1. Al diffusion along the Σ5 (001) twist GB in fcc Rh: RPBE (remark: the same calculation in r2SCAN missed its lab check) segregation energy relative to the most stable site in bulk Rh (negative = favourable) -0.14 eV
2. N diffusion along the coincidence interface of Rh(111) with N-terminated wurtzite AlN(000-1), matched at 4:3 surface cells, rotated by 30°, AlN strained by -0.1% and -0.1%: RPBE (remark: the same calculation in r2SCAN missed its lab check; an idealized interface) segregation energy relative to the most stable site in bulk Rh (negative = favourable) -0.60 eV
3. C diffusion along the coincident-site Rh(111)/TaN(0001) heterointerface (N-terminated, WC-type TaN), 16:13 coincidence cell, rotation angle 13.9°, TaN strained by 1.5% and 1.5%: r2SCAN (remark: this method missed its lab check; an idealized interface) segregation energy relative to the most stable site in bulk Rh (negative = favourable) -0.28 eV